Computed values

reidite (ZrSiO4) [I41/a], +1% biaxial strain in the (001) plane, other dimensions held
functional: PBE
calculated smallest valence-to-conduction band gap at the same k-point: 4.155 eV